Relaxed structures from a DFT study of these cases:
- an N vacancy with added 2 H near the interface of Si3N4 on the polar faces of Al0.25Ga0.75N
- an N vacancy near the interface of Si3N4 on the polar faces of Al0.25Ga0.75N

They can include metastable forms and reference structures, such as a clean host or a free molecule. Learned potentials proposed many of the starting structures, and made any amorphous part.

A periodic cell (Al20Ga55H23N145Si50, charge +1), relaxed in r2SCAN:
293
Lattice="11.4786 0 0 -0.4415 11.4701 0 -0.3003 -0.2072 23.7841" pbc="T T T"
H 7.265 10.326 0.012
N 10.196 1.202 0.472
N 0.042 6.632 0.543
N 9.177 4.41 0.678
N 6.99 1.983 0.782
N 3.835 2.716 0.832
N 0.751 3.521 0.839
N 6.091 5.03 0.766
N 2.12 8.901 0.842
N 10.558 9.683 0.82
N 4.308 11.077 0.768
N 1.633 0.419 0.945
N 3.097 5.806 0.946
N 8.301 7.374 0.915
N 5.238 8.044 0.909
N 7.465 10.425 0.998
Ga 8.74 2.5 1.239
Ga 10.136 7.86 1.331
Al 9.245 10.971 1.31
Ga 6.535 0.281 1.422
Ga 3.358 0.894 1.432
Al 0.402 1.681 1.357
Ga 5.688 3.191 1.396
Ga 10.953 4.873 1.4
Ga 7.836 5.575 1.443
Al 4.759 6.271 1.447
Ga 1.789 7.052 1.377
Al 0.834 10.191 1.413
Ga 2.578 4.097 1.457
Ga 6.982 8.636 1.538
Ga 3.895 9.333 1.493
N 9.217 10.943 3.231
N 0.349 1.759 3.275
N 8.783 2.519 3.253
N 10.958 4.85 3.312
N 10.092 7.848 3.293
N 0.848 10.082 3.327
N 6.517 0.211 3.371
N 3.479 0.958 3.382
N 5.651 3.323 3.355
N 2.565 4.06 3.408
N 7.817 5.551 3.368
N 4.812 6.333 3.373
N 1.724 7.118 3.374
N 6.936 8.619 3.45
N 3.882 9.326 3.422
Ga 1.673 0.449 3.921
Ga 10.088 1.246 3.943
Ga 6.989 2.019 3.926
Ga 9.196 4.29 3.949
Al 3.026 5.834 3.925
Ga 10.535 9.655 3.929
Ga 3.891 2.757 3.985
Ga 0.793 3.523 3.97
Al 6.075 5.06 3.966
Ga -0.044 6.614 3.991
Ga 8.321 7.348 3.973
Al 5.202 8.084 4.008
Al 2.121 8.861 3.999
Ga 7.446 10.441 3.965
Ga 4.333 11.149 4.03
N 1.674 0.465 5.903
N 10.083 1.232 5.902
N 6.974 1.965 5.902
N 3.875 2.754 5.932
N 0.753 3.553 5.931
N 9.243 4.306 5.904
N 6.085 5.045 5.852
N 2.97 5.853 5.857
N -0.051 6.568 5.945
N 8.316 7.367 5.916
N 5.167 8.137 5.892
N 2.137 8.859 5.909
N 10.518 9.659 5.886
N 7.408 10.466 5.923
N 4.351 11.138 5.986
Al 6.529 0.223 6.525
Ga 8.748 2.506 6.509
Ga 5.651 3.261 6.526
Ga 2.549 4.055 6.52
Al 10.968 4.819 6.536
Ga 7.854 5.555 6.477
Ga 4.751 6.322 6.5
Al 1.691 7.103 6.506
Ga 10.098 7.881 6.531
Ga 6.953 8.655 6.488
Al 3.866 9.377 6.516
Ga 9.198 10.922 6.547
Ga 3.433 0.969 6.564
Ga 0.368 1.747 6.565
Ga 0.806 10.153 6.563
N 6.514 0.229 8.437
N 10.976 4.826 8.445
N 7.798 5.544 8.412
N 1.679 7.106 8.41
N 6.904 8.642 8.44
N 3.883 9.346 8.411
N 3.396 1.003 8.537
N 0.398 1.714 8.547
N 8.742 2.512 8.457
N 5.606 3.284 8.49
N 2.586 4.009 8.487
N 4.794 6.315 8.463
N 10.072 7.925 8.477
N 9.197 10.922 8.512
N 0.806 10.2 8.554
Ga 9.183 4.323 9.019
Al 6.078 5.035 9.027
Ga 8.279 7.355 8.954
Al 5.172 8.092 8.988
Ga 10.068 1.249 9.115
Ga 6.966 2.011 9.087
Al 3.873 2.761 9.096
Ga 0.816 3.535 9.14
Ga 2.986 5.818 9.076
Ga -0.09 6.645 9.098
Ga 2.121 8.869 9.119
Ga 7.407 10.426 9.063
Ga 4.289 11.144 9.062
Al 1.692 0.463 9.184
Ga 10.522 9.684 9.227
N 8.246 7.361 10.846
N 9.186 4.338 10.948
N 6.093 5.002 10.928
N 5.136 8.082 10.88
N 3.878 2.767 11.005
N 2.924 5.842 11.025
N 7.408 10.414 11.045
N 4.253 11.06 11.022
N 1.673 0.467 11.135
N 10.048 1.319 11.065
N 7.033 1.995 11.067
N -0.106 6.738 11.059
N 2.153 8.821 11.095
N 0.786 3.524 11.15
N 10.51 9.754 11.291
Ga 6.91 8.587 11.388
Ga 10.948 4.917 11.541
Ga 7.83 5.613 11.534
Ga 4.741 6.264 11.526
Ga 6.46 0.185 11.591
Al 8.777 2.614 11.586
Ga 5.651 3.235 11.613
Al 3.896 9.281 11.597
Ga 3.474 0.982 11.696
Al 0.327 1.733 11.672
Al 1.657 7.087 11.69
Ga 2.577 4.065 11.783
Ga 9.88 7.959 11.79
Ga 9.103 11.06 11.768
Ga 0.914 10.117 11.884
H 0.196 1.538 13.249
H 3.898 1.176 13.32
N 6.129 0.01 13.43
N 8.948 3.043 13.389
N 5.004 6.08 13.431
N 6.848 8.289 13.368
N 10.822 5.301 13.485
N 8.099 5.869 13.458
N 1.648 7.047 13.589
N 4.081 8.718 13.568
N 5.574 3.155 13.688
N 2.958 4.238 13.654
H 6.811 9.251 13.696
N 9.02 0.08 13.813
Si 8.455 7.539 13.794
N 1.566 9.792 13.826
H 6.547 3.378 13.922
H -0.03 4.573 13.897
H 10.817 7.981 13.896
Si 9.157 4.665 13.951
H 4.332 9.645 13.954
Si 5.391 7.559 14.075
Si 4.556 4.621 14.199
Si 0.095 6.782 14.247
H 0.432 2.679 14.275
Si 2.458 8.358 14.335
Si 5.497 1.346 14.388
H 9.328 11.072 14.362
Si 6.974 11.333 14.537
Si 8.828 1.825 14.574
N 0.55 3.418 14.984
N 7.23 1.487 15.14
Si 2.188 3.879 15.124
Si 0.913 10.606 15.111
N 1.534 0.813 15.362
N 10.685 10.652 15.525
N 9.222 4.376 15.61
N 8.589 7.962 15.551
N 3.399 2.719 15.701
N 5.743 7.669 15.748
N 6.627 10.191 15.738
N 4.651 0.431 15.762
N 10.096 1.865 15.768
N 4.735 4.822 15.926
N -0.286 6.741 15.933
Si 10.626 3.48 16.029
N 2.862 8.052 16.022
Si -0.1 0.819 16.125
Si 3.027 1.165 16.154
H 9.071 5.14 16.257
N 1.982 5.23 16.26
Si 7.12 8.607 16.254
Si 9.866 7.591 16.703
N 1.317 10.031 16.749
Si 4.565 3.332 16.836
Si 4.426 7.93 16.779
Si 5.286 10.86 16.771
H 6.439 2.053 16.901
Si 3.485 5.387 17.049
Si 0.55 5.699 17.074
Si -0.339 10.212 17.152
N 4.289 9.571 17.404
N -0.384 4.183 17.488
Si 2.539 9.165 17.459
N 5.718 2.347 17.568
H 6.83 6.037 17.664
N -0.134 0.329 17.848
N 2.593 1.36 17.791
N 10.338 8.911 17.771
N 9.409 6.449 17.895
N 6.881 0.112 18.007
N 3.525 3.999 18.048
N 4.107 6.687 17.95
N 7.146 8.762 17.968
H 2.036 0.628 18.206
H 8.749 2.129 18.514
N 0.637 6.726 18.474
Si 7.947 5.991 18.622
Si 7.407 10.358 18.716
Si 2.689 2.738 18.798
Si 10.071 3.869 18.926
Si 5.943 1.274 19
N 9.644 2.194 18.991
N 8.372 4.431 19.18
Si 10.574 6.505 19.21
N 2.131 8.843 19.187
Si 10.38 0.681 19.281
N 9.008 10.662 19.344
Si 10.136 9.286 19.481
Si 6.528 8.123 19.552
Si 4.302 6.272 19.683
N 5.002 -0.059 19.797
N 1.313 3.033 19.823
Si 1.628 7.267 19.822
N 10.932 4.974 19.935
N 3.828 2.304 19.978
N 5.447 4.899 20.016
N 2.594 5.863 20.14
N 7.521 6.859 20.075
N 4.921 7.925 20.109
N 6.663 9.751 20.145
N 6.423 2.478 20.218
N 9.917 7.763 20.154
Si 7.127 4.052 20.288
N 2.16 0.321 20.359
N -0.006 9.886 20.432
Si 1.739 10.066 20.428
Si 1.135 4.654 20.477
Si 3.795 0.742 20.646
Si 4.916 3.365 20.613
Si 4.803 9.738 20.644
Si 1.143 1.596 20.91
N 11.005 0.932 20.995
H -0.372 10.694 20.954
Si 8.712 7.368 21.312
N 0.722 7.374 21.431
H 0.179 8.237 21.383
N 3.16 9.879 21.516
Si 7.28 10.091 21.756
N 8.383 0.28 21.997
N 7.36 4.327 22.028
N 0.782 4.83 22.187
N 9.558 6.031 22.212
N 8.222 8.743 22.157
N 5.551 10.15 22.243
H 7.574 0.825 22.318
N 4.089 0.942 22.325
N 4.524 3.645 22.266
Si 9.817 1.256 22.374
N 1.679 2.297 22.395
N 10.117 3.036 22.374
H 5.482 6.143 22.389
Si -0.153 6.245 22.51
Si 8.967 4.406 22.688
Si 5.775 4.753 22.796
Si 4.068 10.827 22.803
Si 3.435 2.413 22.896
Si 0.379 3.349 22.899
H 1.892 8.672 23.604
H 10.207 9.453 23.58
H 7.945 7.322 23.687
H 4.966 7.894 23.672

A periodic cell (Al20Ga55H23N145Si50, charge +3), relaxed in r2SCAN:
293
Lattice="11.4786 0 0 -0.4415 11.4701 0 -0.3003 -0.2072 23.7841" pbc="T T T"
H 7.321 10.3 0.018
N 10.183 1.202 0.475
N 0.024 6.638 0.553
N 9.157 4.412 0.68
N 6.981 1.989 0.776
N 3.823 2.723 0.828
N 0.732 3.526 0.848
N 6.077 5.035 0.762
N 2.118 8.904 0.84
N 10.555 9.685 0.825
N 4.29 11.096 0.758
N 1.627 0.424 0.946
N 8.297 7.377 0.929
N 5.238 8.052 0.91
N 3.091 5.812 0.951
N 7.465 10.425 1.008
Ga 8.73 2.503 1.242
Ga 10.13 7.867 1.343
Al 9.245 10.972 1.32
Ga 6.53 0.282 1.405
Ga 3.351 0.903 1.434
Al 0.394 1.682 1.357
Ga 5.68 3.195 1.394
Ga 10.935 4.877 1.407
Ga 7.823 5.579 1.447
Al 4.754 6.28 1.448
Ga 1.784 7.058 1.375
Al 0.834 10.194 1.412
Ga 2.568 4.104 1.455
Ga 6.979 8.638 1.548
Ga 3.896 9.343 1.484
N 9.231 10.944 3.24
N 0.357 1.761 3.275
N 8.791 2.522 3.254
N 10.963 4.854 3.321
N 10.103 7.85 3.305
N 0.861 10.083 3.328
N 6.53 0.212 3.362
N 3.493 0.962 3.382
N 5.664 3.329 3.356
N 2.576 4.061 3.406
N 7.827 5.554 3.375
N 4.826 6.336 3.374
N 1.736 7.12 3.378
N 3.9 9.33 3.416
N 6.952 8.619 3.461
Ga 1.687 0.453 3.906
Ga 10.098 1.25 3.936
Ga 6.999 2.019 3.916
Ga 9.202 4.292 3.947
Al 3.044 5.835 3.912
Ga 10.551 9.657 3.928
Ga 3.906 2.761 3.977
Ga 0.806 3.523 3.958
Al 6.09 5.063 3.969
Ga -0.03 6.617 3.989
Ga 8.335 7.349 3.976
Al 5.217 8.087 4.005
Al 2.142 8.865 3.988
Ga 7.457 10.443 3.958
Ga 4.349 11.151 4.02
N 1.705 0.467 5.891
N 10.108 1.236 5.899
N 7.002 1.966 5.901
N 3.909 2.758 5.929
N 0.787 3.549 5.925
N 9.265 4.307 5.911
N 6.121 5.05 5.865
N 3.01 5.851 5.851
N 8.349 7.367 5.931
N 5.201 8.137 5.895
N 2.176 8.861 5.901
N 10.548 9.658 5.896
N 7.433 10.465 5.922
N -0.019 6.568 5.957
N 4.382 11.138 5.984
Al 6.559 0.224 6.515
Ga 3.466 0.971 6.541
Ga 0.398 1.742 6.541
Ga 8.772 2.506 6.501
Ga 5.684 3.261 6.515
Ga 2.584 4.057 6.503
Al 10.999 4.807 6.508
Ga 7.888 5.559 6.485
Ga 4.786 6.326 6.497
Al 1.738 7.105 6.478
Ga 10.13 7.881 6.522
Ga 6.984 8.656 6.481
Al 3.905 9.377 6.509
Ga 0.849 10.156 6.529
Ga 9.22 10.927 6.524
N 6.56 0.229 8.434
N 11.022 4.799 8.424
N 1.753 7.105 8.387
N 6.962 8.638 8.447
N 3.939 9.339 8.412
N 3.442 1.009 8.52
N 0.438 1.702 8.532
N 8.781 2.513 8.463
N 5.657 3.287 8.492
N 2.635 4.013 8.482
N 7.857 5.556 8.452
N 4.852 6.32 8.474
N 10.133 7.918 8.511
N 0.87 10.202 8.531
N 9.229 10.927 8.497
Ga 9.241 4.309 9.005
Al 6.124 5.032 9.02
Ga 0.004 6.598 8.994
Ga 8.319 7.373 8.958
Al 5.236 8.097 9
Ga 4.331 11.148 9.034
Ga 10.11 1.248 9.097
Ga 7.005 2.006 9.083
Al 3.925 2.759 9.072
Ga 0.869 3.511 9.101
Ga 3.051 5.817 9.063
Ga 2.178 8.869 9.098
Ga 10.586 9.728 9.138
Ga 7.444 10.423 9.062
Al 1.746 0.466 9.154
N 6.172 5.008 10.941
N 8.366 7.392 10.922
N 5.233 8.091 10.901
N 3.937 2.767 10.988
N 9.268 4.328 10.972
N 3.001 5.845 11.028
N 0.024 6.657 10.982
N 7.454 10.417 11.04
N 4.29 11.064 10.988
N 1.724 0.461 11.104
N 10.094 1.302 11.055
N 7.079 1.992 11.08
N 0.844 3.492 11.122
N 2.207 8.816 11.088
Ga 10.134 7.921 11.349
N 10.578 9.759 11.277
Ga 7.92 5.607 11.431
Ga 11.046 4.873 11.523
Ga 4.819 6.282 11.527
Ga 6.983 8.62 11.522
Ga 6.489 0.175 11.58
Al 0.377 1.702 11.643
Al 8.825 2.587 11.583
Ga 5.7 3.23 11.616
Al 3.96 9.289 11.572
Ga 3.521 0.977 11.67
Ga 2.629 4.048 11.713
Al 1.732 7.087 11.671
Ga 9.132 11.054 11.758
Ga 0.988 10.135 11.87
H 0.231 1.468 13.217
H 3.884 1.176 13.302
H 9.652 7.94 13.342
N 6.066 -0.043 13.402
N 9.003 2.988 13.402
N 5.082 6.091 13.448
N 6.949 8.276 13.421
N 10.963 5.207 13.53
N 8.188 5.818 13.509
N 4.115 8.745 13.547
N 2.895 4.271 13.608
N 1.603 7.142 13.571
N 5.532 3.166 13.704
N 9.001 0.019 13.802
H -0.02 4.322 13.815
H 7.232 5.569 13.807
N 1.58 9.83 13.811
H 4.394 9.688 13.885
H 6.497 3.36 13.987
Si 9.311 4.563 13.98
Si 8.353 7.547 14.011
Si 5.467 7.636 14.051
Si 4.499 4.65 14.168
H 0.376 2.48 14.32
Si 2.489 8.432 14.313
Si 5.48 1.306 14.377
H 9.295 11.003 14.361
Si 6.925 11.224 14.479
Si 8.8 1.735 14.567
Si 0.601 6.292 14.598
N 0.502 3.263 14.984
Si 2.134 3.749 15.03
N 7.195 1.428 15.071
Si 0.881 10.571 15.118
N 1.484 0.771 15.375
N 10.657 10.582 15.547
N 9.237 4.334 15.634
N 3.333 2.69 15.656
N 8.526 7.946 15.672
N 4.612 0.433 15.759
N 10.035 1.785 15.801
N 5.723 7.656 15.756
N 6.576 10.202 15.774
N 4.575 4.865 15.889
N -0.355 6.768 15.936
N 1.729 5.314 15.974
N 2.832 8.016 15.986
Si 10.599 3.376 16.076
Si -0.148 0.751 16.151
Si 2.982 1.136 16.153
H 9.118 5.115 16.27
Si 7.045 8.638 16.299
N 1.3 9.99 16.75
Si 4.412 3.386 16.824
Si 9.827 7.603 16.773
Si 4.391 7.931 16.755
Si 5.249 10.879 16.78
H 6.315 2.163 16.906
Si 3.303 5.48 16.927
Si 0.389 5.669 17.139
Si -0.344 10.175 17.186
N 4.247 9.566 17.381
N 11.065 4.132 17.514
Si 2.516 9.144 17.492
N 5.573 2.413 17.568
H 6.815 6.044 17.654
N 2.523 1.375 17.775
N 10.321 8.895 17.822
N -0.162 0.291 17.87
N 3.231 4.069 17.915
N 9.398 6.42 17.923
N 3.966 6.701 17.916
N 6.821 0.156 18.013
N 7.094 8.784 17.995
H 2.023 0.622 18.225
N 0.597 6.7 18.492
H 8.685 2.105 18.573
Si 7.909 5.984 18.639
Si 7.343 10.387 18.734
Si 2.566 2.761 18.775
Si 5.853 1.303 18.992
N 9.607 2.174 18.997
Si 10.017 3.845 18.976
N 8.326 4.417 19.183
N 2.073 8.837 19.2
Si 10.342 0.663 19.305
Si 10.532 6.504 19.27
N 8.953 10.661 19.358
Si 10.083 9.293 19.524
Si 6.479 8.132 19.566
Si 4.236 6.271 19.658
N 4.923 -0.043 19.77
N 1.226 3.026 19.837
N 3.768 2.349 19.91
Si 1.59 7.263 19.854
N 5.38 4.902 19.953
N 10.884 4.965 19.954
N 7.475 6.859 20.078
N 4.862 7.923 20.076
N 6.356 2.484 20.209
N 2.548 5.856 20.158
N 9.862 7.767 20.181
N 6.596 9.768 20.153
N 2.105 0.333 20.345
Si 7.075 4.044 20.288
Si 1.692 10.076 20.445
Si 1.089 4.65 20.505
N -0.054 9.886 20.466
Si 3.733 0.783 20.615
Si 4.851 3.39 20.596
Si 4.742 9.754 20.642
Si 1.087 1.591 20.93
N 10.958 0.918 21.013
H -0.416 10.692 20.996
Si 8.653 7.369 21.337
N 0.672 7.368 21.431
H 0.141 8.239 21.391
N 3.106 9.883 21.519
Si 7.217 10.108 21.764
N 8.333 0.289 22.011
N 7.318 4.327 22.019
N 4.475 3.665 22.249
N 0.74 4.835 22.203
N 9.515 6.035 22.224
N 8.154 8.751 22.159
N 5.492 10.165 22.235
H 7.53 0.836 22.348
N 4.045 0.966 22.292
Si 9.774 1.253 22.392
N 1.641 2.304 22.399
N 10.081 3.035 22.375
H 5.446 6.143 22.371
Si -0.195 6.247 22.532
Si 8.928 4.404 22.692
Si 5.738 4.759 22.798
Si 4.02 10.851 22.794
Si 3.4 2.426 22.895
Si 0.339 3.35 22.913
H 1.891 8.676 23.603
H 10.21 9.458 23.585
H 7.937 7.324 23.702
H 4.973 7.902 23.673

A periodic cell (Al20Ga55H23N145Si50, net moment 1 μB), relaxed in r2SCAN:
293
Lattice="11.4786 0 0 -0.4415 11.4701 0 -0.3003 -0.2072 23.7841" pbc="T T T"
H 7.269 10.324 0.012
N 10.198 1.198 0.465
N 0.042 6.634 0.534
N 9.172 4.411 0.673
N 6.988 1.983 0.77
N 3.83 2.716 0.831
N 0.747 3.522 0.835
N 6.09 5.029 0.763
N 2.124 8.9 0.834
N 10.562 9.682 0.813
N 4.304 11.079 0.772
N 1.636 0.418 0.936
N 3.1 5.806 0.936
N 8.303 7.375 0.912
N 5.242 8.043 0.903
N 7.467 10.425 0.997
Ga 8.738 2.499 1.24
Al 0.403 1.679 1.349
Ga 10.14 7.859 1.329
Al 9.249 10.97 1.307
Ga 6.537 0.282 1.42
Ga 3.358 0.895 1.434
Ga 5.688 3.189 1.395
Ga 10.949 4.875 1.399
Ga 7.836 5.576 1.442
Al 4.762 6.271 1.445
Ga 1.791 7.05 1.37
Al 0.838 10.19 1.408
Ga 2.577 4.1 1.454
Ga 6.985 8.635 1.537
Ga 3.9 9.331 1.49
N 8.788 2.52 3.247
N 9.227 10.941 3.225
N 0.358 1.758 3.264
N 10.964 4.849 3.31
N 10.102 7.846 3.289
N 0.86 10.079 3.319
N 6.526 0.212 3.366
N 3.49 0.958 3.379
N 5.661 3.325 3.351
N 2.575 4.06 3.402
N 7.824 5.552 3.365
N 4.822 6.332 3.367
N 1.736 7.115 3.367
N 6.946 8.618 3.445
N 3.895 9.324 3.415
Ga 1.683 0.449 3.915
Ga 10.096 1.247 3.935
Ga 6.997 2.019 3.929
Ga 9.202 4.29 3.949
Al 3.04 5.832 3.922
Ga 10.546 9.653 3.927
Ga 3.902 2.757 3.984
Ga 0.802 3.52 3.963
Al 6.087 5.06 3.968
Ga -0.033 6.612 3.987
Ga 8.332 7.348 3.973
Al 5.214 8.082 4.007
Al 2.136 8.859 3.991
Ga 7.455 10.44 3.962
Ga 4.343 11.148 4.029
N 2.998 5.849 5.849
N 1.695 0.466 5.889
N 10.098 1.234 5.89
N 6.987 1.964 5.902
N 3.898 2.755 5.928
N 0.775 3.548 5.922
N 9.255 4.306 5.903
N 6.107 5.047 5.855
N -0.028 6.563 5.943
N 8.334 7.367 5.914
N 5.187 8.135 5.888
N 2.164 8.856 5.895
N 10.536 9.656 5.884
N 7.421 10.464 5.917
N 4.369 11.135 5.983
Al 6.546 0.222 6.527
Ga 8.763 2.504 6.509
Ga 5.67 3.264 6.532
Ga 2.57 4.054 6.517
Al 10.985 4.808 6.52
Ga 7.874 5.561 6.49
Ga 4.775 6.324 6.51
Al 1.722 7.101 6.489
Ga 10.115 7.877 6.528
Ga 6.972 8.654 6.493
Al 3.891 9.373 6.517
Ga 0.834 10.153 6.544
Ga 9.21 10.925 6.536
Ga 3.453 0.969 6.56
Ga 0.385 1.74 6.556
N 6.534 0.228 8.435
N 10.999 4.8 8.425
N 7.827 5.558 8.433
N 1.729 7.102 8.388
N 6.934 8.639 8.442
N 3.917 9.339 8.411
N 3.423 1.009 8.53
N 0.42 1.703 8.535
N 8.759 2.512 8.457
N 5.633 3.294 8.497
N 2.616 4.009 8.481
N 4.83 6.32 8.473
N 10.107 7.914 8.487
N 0.852 10.202 8.527
N 9.21 10.928 8.496
Ga 9.205 4.318 9.019
Al 6.108 5.041 9.047
Ga -0.03 6.608 9.027
Ga 8.298 7.372 8.98
Al 5.211 8.097 9.017
Ga 10.088 1.248 9.114
Ga 6.984 2.007 9.092
Al 3.903 2.762 9.099
Ga 0.849 3.517 9.125
Ga 3.027 5.813 9.08
Ga 2.154 8.865 9.114
Ga 7.425 10.421 9.078
Ga 4.31 11.143 9.06
Al 1.722 0.463 9.175
Ga 10.563 9.713 9.171
N 8.316 7.405 10.904
N 5.186 8.091 10.904
N 3.912 2.771 11.005
N 9.211 4.333 10.952
N 6.143 5.017 10.952
N 2.975 5.831 11.028
N -0.011 6.66 10.993
N 7.425 10.425 11.045
N 4.261 11.058 11.009
N 1.697 0.462 11.12
N 10.066 1.317 11.065
N 7.046 1.994 11.071
N 0.829 3.495 11.129
N 2.182 8.809 11.09
N 10.559 9.767 11.253
Ga 10.989 4.861 11.514
Ga 7.88 5.637 11.546
Ga 10.074 7.929 11.464
Ga 6.939 8.624 11.543
Ga 6.465 0.18 11.59
Al 8.787 2.604 11.587
Ga 5.678 3.243 11.63
Ga 4.786 6.277 11.554
Al 3.924 9.28 11.605
Ga 3.492 0.983 11.703
Al 0.351 1.714 11.661
Al 1.716 7.071 11.684
Ga 2.608 4.054 11.779
Ga 9.115 11.051 11.771
Ga 0.949 10.119 11.883
H 0.217 1.548 13.242
H 9.161 8.456 13.179
H 3.844 1.174 13.317
N 6.073 -0.002 13.417
N 8.921 3.02 13.397
N 8.253 5.927 13.439
N 6.799 8.318 13.43
N 10.88 5.189 13.46
N 4.986 6.098 13.462
N 1.615 7.047 13.582
H 10.671 7.747 13.616
N 4.034 8.723 13.576
N 5.561 3.16 13.709
N 2.939 4.236 13.661
N 8.989 0.052 13.815
N 1.527 9.775 13.839
H 0.024 4.462 13.861
Si 9.203 4.638 13.941
Si 8.23 7.563 13.942
H 4.292 9.653 13.949
H 6.533 3.381 13.952
Si 5.392 7.616 14.066
Si 4.537 4.638 14.207
Si 0.057 6.711 14.185
H 0.441 2.626 14.311
Si 2.427 8.351 14.344
Si 5.511 1.336 14.404
H 9.293 11.036 14.36
Si 6.928 11.231 14.494
Si 8.789 1.774 14.569
N 0.549 3.365 15.023
N 7.202 1.427 15.125
Si 2.175 3.868 15.131
Si 0.882 10.593 15.12
N 1.509 0.797 15.37
N 10.654 10.64 15.532
N 9.22 4.373 15.603
N 8.51 7.938 15.635
N 3.373 2.714 15.712
N 4.627 0.433 15.773
N 10.061 1.848 15.77
N 5.691 7.658 15.77
N 6.579 10.198 15.785
N 4.704 4.821 15.94
N -0.332 6.764 15.885
Si 10.606 3.457 16.035
N 2.817 8.047 16.037
Si -0.129 0.81 16.124
Si 3.005 1.157 16.155
H 9.088 5.153 16.233
N 1.951 5.232 16.253
Si 7.041 8.616 16.279
Si 9.828 7.59 16.715
Si 4.538 3.331 16.841
Si 4.382 7.929 16.785
N 1.281 10.027 16.762
Si 5.256 10.866 16.786
H 6.409 2.046 16.908
Si 0.515 5.715 17.046
Si 3.452 5.386 17.055
Si -0.371 10.208 17.159
N 4.249 9.575 17.415
N 11.069 4.192 17.482
Si 2.507 9.167 17.466
N 5.694 2.351 17.576
H 6.811 6.041 17.669
N 2.572 1.35 17.796
N 10.305 8.909 17.78
N -0.163 0.325 17.852
N 9.395 6.441 17.904
N 6.856 0.121 18.03
N 4.064 6.686 17.962
N 7.1 8.764 17.993
N 3.493 3.996 18.053
H 2.011 0.62 18.208
H 8.73 2.133 18.51
N 0.611 6.734 18.455
Si 7.927 5.992 18.627
Si 7.375 10.359 18.73
Si 2.664 2.731 18.798
Si 10.052 3.874 18.922
Si 5.92 1.276 19.011
N 9.625 2.198 18.989
N 8.351 4.432 19.183
Si 10.559 6.506 19.212
N 2.104 8.842 19.195
Si 10.355 0.682 19.281
N 8.981 10.662 19.353
Si 10.11 9.287 19.489
Si 6.502 8.123 19.565
Si 4.275 6.272 19.686
N 4.978 -0.06 19.808
N 1.288 3.027 19.822
Si 1.604 7.264 19.811
N 10.918 4.976 19.932
N 3.804 2.303 19.983
N 5.423 4.901 20.016
N 2.564 5.856 20.137
N 7.5 6.858 20.082
N 4.896 7.921 20.123
N 6.399 2.481 20.225
N 9.897 7.761 20.157
N 6.638 9.751 20.163
Si 7.106 4.053 20.29
N 2.138 0.316 20.365
N -0.031 9.885 20.442
Si 1.716 10.062 20.438
Si 1.117 4.651 20.474
Si 4.893 3.368 20.613
Si 3.772 0.741 20.652
Si 4.781 9.738 20.654
Si 1.123 1.594 20.91
N 10.985 0.931 20.992
H -0.394 10.699 20.956
Si 8.694 7.366 21.316
N 0.703 7.371 21.42
H 0.161 8.234 21.377
N 3.138 9.878 21.526
Si 7.26 10.092 21.766
N 8.365 0.28 22.004
N 7.347 4.327 22.027
N 0.767 4.829 22.183
N 9.545 6.029 22.21
N 8.206 8.743 22.16
H 7.561 0.825 22.341
N 4.071 0.942 22.329
N 4.507 3.648 22.266
N 5.531 10.148 22.253
Si 9.806 1.252 22.377
N 1.665 2.297 22.392
N 10.105 3.034 22.37
H 5.468 6.14 22.387
Si -0.165 6.244 22.506
Si 8.956 4.404 22.686
Si 5.763 4.752 22.797
Si 4.051 10.828 22.81
Si 3.421 2.413 22.897
Si 0.365 3.348 22.898
H 1.898 8.672 23.597
H 10.213 9.453 23.573
H 7.946 7.323 23.685
H 4.97 7.894 23.666
